First-principles data

Compound  System  Theory  Remark  Last normal stress before it first gives way [GPa]
Σ11 (113)[1-10] symmetric tilt grain boundary in fluorite NiSi2  pulled along its normal at 0 K with the lateral lattice held, 42-site bicrystal 3.8 Å across at its narrowest with boundaries 12 Å apart, 450 eV cutoff  DFT-PBEsol  not checked against measurements  19.2